Pt4Cs (space group P63/mmc) | PBEsol | volume: 29.9 Å3/atom
Bi4SeS2 (space group R-3m) | r2SCAN+rVV10 | elongation of the Wulff shape: 1 | flatness of the Wulff polyhedron: 2.18 | area fraction of the dominant facet family in the Wulff shape: 50 % | weighted surface energy of the Wulff shape: 0.35 J/m² | E_form (5 nm NP): -0.187 eV atom⁻¹ | sphericity Ψ of the equilibrium particle shape: 0.82
V3TlO8 (space group P2/c) | r2SCAN+rVV10 (remark: with most of the surface rearranged) | weighted surface energy of the Wulff shape: 0.37 J/m² | area fraction of the dominant facet family in the Wulff shape: 29 % | flatness of the Wulff polyhedron: 1.24 | elongation of the Wulff shape: 1.32 | sphericity Ψ of the equilibrium particle shape: 0.88 | E_form (5 nm NP): -2.251 eV atom⁻¹
Nb4N5 (space group I4/m), (001) surface | r2SCAN | ΔE_ads of undissociated NH3 at the r²SCAN level: -0.95 eV
Cs6K6Ge8Ta6Si4O45 (space group P1) | r2SCAN | density ρ: 4.94 g cm⁻³ | energy above the lowest-energy combination of other phases: 47 meV/atom | cohesive energy: 5.59 eV atom⁻¹
(010)-oriented Ce3P4O16 surface (space group P-1), on: cation | r2SCAN+U (remark: with the H2O split) | E_ads (H2O, metal/metalloid ion site): -0.86 eV | H2O adsorption energy minus NH3 adsorption energy on a metal/metalloid cation: -0.06 eV
(010)-oriented WCo2N3 surface (space group Imm2) | r2SCAN | surface energy per unit area: 1.09 J/m²
(011)-oriented BiLu2LiO6 surface (space group P21/c) | r2SCAN | surface energy per unit area: 1.08 J/m²
Sc2Se3 (scandium(III) selenide) (space group Fddd) | r2SCAN+rVV10 | volume: 23.9 Å3/atom
LiMgAl2 (space group I4/mmm), (213) surface | r2SCAN | workfunction: 3.73 eV
Cu2Ti3Ta2O13 (space group C2/c) | r2SCAN+U | mass loss as O2 in the first decomposition step: 3.8 %
Hg3Re4Nb4Ti4 (space group I4/mmm) | r2SCAN | theoretical bandgap energy: 0.00 eV
Cr2B3 (space group Cmcm) | r2SCAN, with faces that a learned potential relaxed and DFT didn't | E_f (5 nm NP, from slabs relaxed by MLIP, not DFT): -0.196 eV atom⁻¹
RuThC2 (space group P41) | r2SCAN | volume: 14.6 Å3/atom
CdMg2S3 (space group P-3m1) | r2SCAN+U, scaled to measurement | r2SCAN+U-derived photon energy of Mn(II) emission: 1.84 eV
tetragonal Nb5Ge3 | r2SCAN | formation energy per atom: -0.56 eV atom⁻¹